DFT results

formula, space group, system, method, result
SrMn₂(PO₄)₂, "P1̄, #2", -, r²SCAN+U, ρ_calc 3.74 g/cm^3; energy relative to the most stable decomposition products -7 meV atom⁻¹
Cu₂MgSiSe₃S, "Cm, #8", -, r²SCAN+rVV10, ρ_calc 4.48 g/cm^3; energy relative to the most stable decomposition products 26 meV atom⁻¹; atomisation energy per atom 3.94 eV atom⁻¹
Mg2PN3, Cmc21, Zr on P's site, "r²SCAN, against HSE06's band edges", "acceptor level position above Ev 0.76 eV; ionization energy of the deepest defect level, measured from the nearer band edge 0.76 eV"
(101)-oriented KSn₂Br₅ surface, "I4/mcm, #140", -, r²SCAN+rVV10, CO adsorption energy E_ads from the exchange-correlation functional used in this trial -0.274 eV; bond length of adsorbed CO 1.125 Å
MnGaB, Cmmm, (010) surface, the study of adsorption in BEEF-vdW (on RPBE's structures), BEEF-vdW error estimate for E_ads(O) 0.14 eV; BEEF-vdW error estimate for E_ads(N) 0.27 eV; σ_BEEF-vdW(ΔE_ads(N) − ΔE_ads(O)) 0.18 eV
beta-CdP₂, -, Cu(Cd) center, "the study of a defect (r²SCAN, against HSE06's band edges)", defect formation energy at mid-gap under the most favorable growth conditions 0.35 eV
(110)-oriented defect chalcopyrite ZnGa₂Te₄ surface, "I4̄, #82", -, the study of adsorption in HSE06 (starting from r²SCAN+rVV10's structures), energy of oxygen adsorption with the Heyd–Scuseria–Ernzerhof (HSE06) functional 1.31 eV; energy of sulfur adsorption with the Heyd–Scuseria–Ernzerhof (HSE06) functional 0.50 eV; HSE06 adsorption energy of O relative to that of S 0.81 eV
SrRhGe₃, "I4mm, #107", -, DFT (r2SCAN), bulk elastic modulus 90 GPa
Cu₂MgSiS₄, "Pmn2₁, #31", Feᵢ center, "the study of a defect (r²SCAN, against HSE06's band edges)", defect formation energy at mid-gap under the most favorable growth conditions 3.22 eV; interstitial E_f at EF = Eg/2 (elemental chemical potential) 2.81 eV
Ba₂CaBi₂, "Cmc2₁, #36", -, r²SCAN+rVV10, calculated band-gap energy 1.17 eV
Tl₂Ba₃O₆, "I4/mmm, #139", -, r²SCAN+rVV10, elongation of the crystal's equilibrium form 1.22; Wulff shape flatness 1; surface area fraction of the dominant form on the equilibrium crystal shape 43 %; area-weighted mean surface energy from the Wulff construction 0.80 J m-2; energy of formation for a particle 5 nanometres in size -1.893 eV atom⁻¹; Wulff shape sphericity Ψ 0.932
ZrNbAl₆, "P4/mmm, #123", -, r²SCAN+rVV10, bulk elastic modulus 123 GPa
AgZn₂AlO₄, "I4̄2m, #121", -, a fit to the RPA's screening (on r²SCAN's bands), screening wavenumber 1.40 Å⁻¹
Pb₂ZnO₂Cl₂, "C2/m, #12", -, hybrid DFT (HSE06), calculated band-gap energy 3.53 eV
MgCuAl, "Imma, #74", -, DFT (r2SCAN), ρ_calc 4.10 g/cm^3; energy relative to the most stable decomposition products 9 meV atom⁻¹; atomisation energy per atom 3.28 eV atom⁻¹; electronic DOS g(EF) 0.19 per eV per atom
InNbTeO5(TeO3), Pca21, -, hybrid DFT (HSE06), calculated minimum direct band gap 3.97 eV